Calculated properties

HfCl4 + SiHCl → Hf(SiHCl2)Cl3 (insertion, gas phase) | ωB97X-D3(BJ) (remark: the bond is only partly broken in the product) | Hf–Cl distance in the product (broken bond): 2.66 Å | BO_Mayer(Hf–Cl) of the broken bond in the product: 0.42 | new Hf–Si bond length in the product: 2.65 Å | Mayer bond order (MBO) of the newly formed Hf–Si bond in the product: 0.78 | new Si–Cl bond length in the product: 2.19 Å | Mayer bond order (MBO) of the newly formed Si–Cl bond in the product: 0.85